First-principles data

With rev-vdW-DF2, we obtain for the band of the N-H stretch of hydrogen-bonded NH bonded to three Ti (2 modes per cell) at the reacting site after the step N-H* + MoO2Cl2 → N-MoO2Cl* + HCl on TiN(111) (1 ML NH on the next-layer N sites) (0.9 nm² cell) (remark: such values missed their lab check in r2SCAN+rVV10; an idealized termination; the product may have lower forms) an intensity-weighted band centre (harmonic) of 3342 cm-1.

Calculations on a Sb–C defect pair (Sb$_{\mathrm{Ge}}$–C$_{\mathrm{Ge}}$) in diamond-cubic germanium (at the measured lattice, charge +1, C3v symmetry, local vibrational mode: the highest of 2, 2-fold degenerate) with HSE yield a harmonic mode frequency ω (64-site supercell, Brillouin zone sampled at one point) of 545 cm-1.

Calculations on a Si–Sc defect pair (Si$_{\mathrm{Ga}}$–Sc$_{\mathrm{Ga}}$) in wurtzite gallium nitride in P6$_{3}$mc (charge +1, C1 symmetry, local vibrational mode: the 3rd highest of 7, mainly a stretch of N-Si) with RPBE at r²SCAN's lattice (remark: may lie within the host's longitudinal optical band) yield a wave number within the harmonic approximation of 769 cm-1.

Calculations on the band of the umbrella of CH3 bonded to C (2 modes per cell) at the reacting site after the step ZnEt2 → ZnEt* + Et* on clean Rh(111) (1.0 nm² cell) with r²SCAN+rVV10 (remark: such values missed their lab check in r2SCAN+rVV10; the product may have lower forms) yield an intensity-weighted band centre (harmonic) of 1388 cm-1.